{"formula": "Ti6Ga2As", "sg": "P-62m", "xc": "rSCAN", "remark": "doubtful: it includes the strain energy of another functional's geometry", "E_form [eV atom⁻¹]": -0.6}
{"formula": "Y4AgAl3", "sg": "Pmmm", "xc": "PET-OMAD-S (machine-learned potential)", "E_form [eV atom⁻¹]": -0.4}
{"formula": "Ga2MgSeSTe2", "sg": "P1", "xc": "PBEsol+D3(BJ)", "E_form [eV atom⁻¹]": -0.6}
{"formula": "Al5Cu4Rh", "sg": "P4/m", "xc": "HSE06", "E_form [eV atom⁻¹]": -0.5}
{"formula": "BaScAl", "sg": "I4/mmm", "xc": "HSE06", "E_form [eV atom⁻¹]": -0.2}
{"formula": "Ga2AuAg3La2Mg2", "sg": "C2", "xc": "r2SCAN+SOC", "E_form [eV atom⁻¹]": -0.4}
{"formula": "Pd3Mg2Sb", "sg": "P-3m1", "xc": "LDA", "E_form [eV atom⁻¹]": -0.7}
{"formula": "InNb4C2P", "sg": "P-6m2", "xc": "optB88-vdW", "E_form [eV atom⁻¹]": -0.7}
{"formula": "AgPd2Zr", "sg": "I4/mmm", "xc": "LDA", "E_form [eV atom⁻¹]": -0.6}
{"formula": "ordered AlP0.8Sb0.2", "sg": "I-4", "xc": "PBEsol", "E_form [eV atom⁻¹]": -0.5}
{"formula": "Mg2BaSb2", "sg": "I4/mmm", "xc": "PBEsol", "E_form [eV atom⁻¹]": -0.8}
{"formula": "AuRbH3", "sg": "I4/mmm", "xc": "BLYP", "E_form [eV atom⁻¹]": -0.2}
{"formula": "AlCuPtRh", "sg": "Pmmm", "xc": "OFR2", "E_form [eV atom⁻¹]": -0.6}
{"formula": "ScCu2Al3", "sg": "P6/mmm", "xc": "r2SCAN-L", "E_form [eV atom⁻¹]": -0.4}
{"formula": "Co2KP2", "sg": "I4/mmm", "xc": "r2SCAN+rVV10", "E_form [eV atom⁻¹]": -0.6}
{"formula": "CsRbAuBi", "sg": "Ama2", "xc": "PBEsol", "E_form [eV atom⁻¹]": -0.4}
{"formula": "Ta4ZnAlN2", "sg": "P-6m2", "xc": "r²SCAN", "E_form [eV atom⁻¹]": -0.7}
{"formula": "Pb3CdSe2STe", "sg": "Cm", "xc": "LDA", "remark": "doubtful: it includes the strain energy of another functional's geometry", "E_form [eV atom⁻¹]": -0.3}
{"formula": "Co2AuSi2", "sg": "P4/mbm", "xc": "r²SCAN", "E_form [eV atom⁻¹]": -0.2}
{"formula": "GaLiH", "sg": "R-3m", "xc": "WC", "E_form [eV atom⁻¹]": -0.2}
{"formula": "Y6P3TeSe2", "sg": "C2/m", "xc": "LDA", "remark": "doubtful: it includes the strain energy of another functional's geometry", "E_form [eV atom⁻¹]": -1.8}
{"formula": "AlAgZr2", "sg": "Pmm2", "xc": "PBEsol", "E_form [eV atom⁻¹]": -0.3}
{"formula": "CdZnPbBeS4", "sg": "I-4", "xc": "PET-OMat-S (machine-learned potential)", "E_form [eV atom⁻¹]": -0.7}
{"formula": "SnCuAsSb", "sg": "R3m", "xc": "r²SCAN", "E_form [eV atom⁻¹]": 0.1}